Computed values

GaAs, C_As-Ga_As pair, charge 0, spin 1/2, about Cs symmetry, nucleus: Ga with 3 As at 2.41 to 2.48 Å and 1 Ga at 2.52 Å, 2.52 Å from the atom with the most spin, mean of 2 alike by HSE06 (remark: probably depends on the cell's size; the isotropic part lacks core polarization) => ⁶⁹Ga principal hyperfine coupling constant (smallest in magnitude) 117 MHz, middle principal value of A(⁶⁹Ga) by magnitude 120 MHz, largest-magnitude principal value of the ⁶⁹Ga hyperfine tensor 252 MHz
GaN, Mn_Ga-V_N pair, charge 0, spin 5/2, about Cs symmetry, nucleus: Ga with 4 N at 1.91 to 1.95 Å, 3.16 Å from the atom with the most spin by HSE06 (remark: the isotropic part lacks core polarization) => ⁶⁹Ga principal hyperfine coupling constant (smallest in magnitude) 9.08 MHz, middle principal value of A(⁶⁹Ga) by magnitude 9.76 MHz, largest-magnitude principal value of the ⁶⁹Ga hyperfine tensor 11.4 MHz
GaP, S_P-S_P pair, charge +1, spin 1/2, about C2v symmetry, nucleus: Ga with 2 P at 2.39 to 2.40 Å and 2 S at 2.53 Å, with the most spin by HSE06 (remark: this charge is never the stable one; the isotropic part lacks core polarization) => ⁶⁹Ga principal hyperfine coupling constant (smallest in magnitude) 3625 MHz, middle principal value of A(⁶⁹Ga) by magnitude 3635 MHz, largest-magnitude principal value of the ⁶⁹Ga hyperfine tensor 3735 MHz
HfZrO4 (Pc), Ga_Hf-W_Hf pair, polar orthorhombic phase, Hf and Zr in alternate (001) planes, charge 0, spin 1/2, about C1 symmetry, nucleus: Ga with 6 O at 1.93 to 2.25 Å, part of the defect, 3.71 Å from the atom with the most spin by HSE06 (remark: the isotropic part lacks core polarization) => ⁶⁹Ga principal hyperfine coupling constant (smallest in magnitude) -0.12 MHz, middle principal value of A(⁶⁹Ga) by magnitude -1.04 MHz, largest-magnitude principal value of the ⁶⁹Ga hyperfine tensor -1.12 MHz
beta-Ga2O3 (C2/m), Sr_Ga defect, charge +2, spin 3/2, on the Ga site with 6 O at a mean 2.00 Å, about Cs symmetry, nucleus: Ga with 4 O at 1.81 to 1.88 Å, 1.88 Å from the atom with the most spin, mean of 2 alike by HSE06 (remark: a lower, rearranged state exists; a state with opposed spins is lower; the ground state is unsure; the isotropic part lacks core polarization) => ⁶⁹Ga principal hyperfine coupling constant (smallest in magnitude) -19.0 MHz, middle principal value of A(⁶⁹Ga) by magnitude -20.2 MHz, largest-magnitude principal value of the ⁶⁹Ga hyperfine tensor -20.8 MHz
InP, Ga_P defect, charge -1, spin 1/2, about C1 symmetry, nucleus: Ga with 4 In at 2.52 to 2.68 Å, part of the defect and with the most spin by HSE06 (remark: the isotropic part lacks core polarization) => ⁶⁹Ga principal hyperfine coupling constant (smallest in magnitude) 106 MHz, middle principal value of A(⁶⁹Ga) by magnitude -147 MHz, largest-magnitude principal value of the ⁶⁹Ga hyperfine tensor -148 MHz